First-principles data

1. ZrN(100)–single-layer SnSe interface: r2SCAN+rVV10 (remark: the sheet didn't stay whole) unrelaxed work of separation 1.35 J/m², spacing 2.89 Å, work function of the contact 2.25 eV, change of vacuum level on adding the sheet 1.23 eV
2. 2D heterostructure SnS2/GeH: r2SCAN+rVV10 with HSE06 band edges (remark: unreliable, as it has next to no gap; this method failed a lab check: barrier for holes) hole barrier from the lower sheet into the upper 2.28 eV
3. P63/mmc Hf(0001) on Cmc21 SrBi2Ta2O9(110): r2SCAN+rVV10 shortest distance across 2.05 Å, interface dipole 0.952 eV
4. HfSeS on PdS2: r2SCAN+rVV10 with HSE06 band edges electron barrier from the lower sheet into the upper -0.711 eV